1. RbCoF3 (space group Cmcm): r2SCAN+U and HSE06 highest polar LO phonon frequency 501 cm-1